First-principles data

S$_{2}$SeTi$_{2}$ (P2$_{1}$)
functional: r2SCAN+rVV10
volume: 18.2 Å³ per atom